Simulation summary

With vdW-DF2, we obtain for BuNH2 adsorbed on bare β-Mo2N(001) (coverage 0.69 per nm², intact) (remark: the surface is metastable, as it has a lower form) a minimum N-Mo distance between adsorbate N and surface Mo of 2.35 Å.
With vdW-DF2, we obtain for benzotriazole adsorbed on Mo(110), with half a layer of O in threefold hollows (2×1) (coverage 0.89 × 10¹⁴ cm⁻², molecular state) a minimum N-Mo distance between adsorbate N and surface Mo of 2.19 Å.
With rev-vdW-DF2, we obtain for Si-terminated Mo3Si(110) slab carrying adsorbed Mo(CH3C(CH2)(CH3)N) a nearest surface Mo distance from adsorbate N of 2.17 Å, a r(C–H) within the adsorbate of 1.15 Å, a longest C-C bond length in the adsorbate of 1.56 Å, a r(Mo–N) within the adsorbate of 2.12 Å and a r(C–N) within the adsorbate of 1.50 Å.
With rev-vdW-DF2, we obtain for SiCl3N(CH3)2 adsorbed on Mo/Si-terminated tetragonal MoSi2(110) a nearest surface Mo distance from adsorbate N of 2.40 Å, a shortest adsorbate-surface Si-Si bond length of 2.40 Å, a nearest surface Mo distance from adsorbate Cl of 2.54 Å, a r(C–N) within the adsorbate of 1.49 Å, a r(N–Si) within the adsorbate of 1.88 Å and a longest silicon-chlorine bond length in the adsorbate of 2.46 Å.
With rev-vdW-DF2, we obtain for (CH3)3CNH2 adsorbed on the Si-terminated Mo5Si3(110) surface a nearest surface Mo distance from adsorbate N of 2.36 Å, a longest C-C bond length in the adsorbate of 1.54 Å and a r(C–N) within the adsorbate of 1.52 Å.